Computed values

Q: What does HSE06 on r²SCAN geometries give for a Zn atom (bonded to 4 O; 2.41 Å from the defect) at interstitial H (charge +1; as a hydroxyl; nearest metals Zn at 2.3 Å, Zn at 2.4 Å, Zn at 2.5 Å, Zn at 2.6 Å and Zn at 2.7 Å) in amorphous ternary oxide containing indium and zinc in a mole ratio of 1 to 3 (remark: such values missed their lab check; a learned potential made the glass)?
A: The ⁶⁷Zn quadrupolar coupling constant C_Q is 22.7 MHz.

Task: estimate the DFT (r2SCAN) result for a Zn atom (bonded to 5 O; to 4 O without the defect; 3.25 Å from the defect) at an O vacancy holding one H (charge -1; as H on metal; the missing O was bonded to 1 In and 2 Ga; nearest metals Ga at 1.5 Å, Zn at 1.6 Å, Zn at 2.3 Å, Ga at 2.5 Å and Ga at 3.0 Å) in amorphous InGaZnO4 (a-InGaZnO4) (remark: not checked against measurements; a learned potential made the glass; metals trap two of the electrons, and in HSE06 such forms are almost never as stable as charge +1; without the cell's charged background, about 0.2 eV higher per unit of positive charge; with the core hole its sign may differ).
Answer: initial-state Zn 1s core-level binding energy shift relative to the Zn average in the defect-free film -0.22 eV and Zn 1s binding energy shift in the initial-state approximation, relative to the same atom without the defect -0.27 eV